Computed values

LaYGa2Al2 in P-3m1, neutral La vacancy, 24-atom cell, from the pure elements
functional: PET-OMat-S (machine-learned potential)
defect formation energy: 3.69 eV

tetragonal MgFeIr₂ in P4/mmm, tetragonal, Fe_Ir⁰ center, 32-atom supercell, referenced to the pure elements
functional: SevenNet-l3i5 (machine-learned potential)
defect formation energy: 0.07 eV

trigonal AuCu₅Sn₃Bi₃ in P3m1, trigonal, Auᵢ⁰ center, 36-atom supercell, referenced to the pure elements
functional: r2SCAN
defect formation energy: 0.05 eV

trigonal Sr₃Fe₂SnO₉ in P3̄, trigonal, V_Sr⁰ center (site 2 of 2), 45-atom supercell, referenced to the pure elements
functional: N12
remark: doubtful: it includes the strain energy of another functional's geometry
defect formation energy: 7.15 eV